SnPt6Ba2Sb (C2/m, No. 12) | r2SCAN meta-GGA | volume-normalized absorption cross section of a small nanosphere in water (400–700 nm): 20 μm²/μm³ | volume-normalized absorption cross section of a small nanosphere in water (700–1350 nm): 5.6 μm²/μm³
Sc4Ni2Ru (R-3m) | r2SCAN meta-GGA | volume-normalized absorption cross section of a small nanosphere in water (400–700 nm): 17 μm²/μm³ | volume-normalized absorption cross section of a small nanosphere in water (700–1350 nm): 6.3 μm²/μm³
NbSc2C2 (R-3m, No. 166) | r2SCAN meta-GGA | volume-normalized absorption cross section of a small nanosphere in water (400–700 nm): 19 μm²/μm³ | volume-normalized absorption cross section of a small nanosphere in water (700–1350 nm): 5.4 μm²/μm³
ZnNi2Nb (P4/mmm, No. 123) | r2SCAN meta-GGA | volume-normalized absorption cross section of a small nanosphere in water (400–700 nm): 16 μm²/μm³ | volume-normalized absorption cross section of a small nanosphere in water (700–1350 nm): 4.1 μm²/μm³